DFT results

According to r²SCAN+rVV10, the point defect Na<sub>Sr</sub> in strontium nitride iodide [R-3m] has a width of the defect's emission band at half its height, at 300 K of 0.37 eV and a defect's Huang-Rhys factor of 13.8.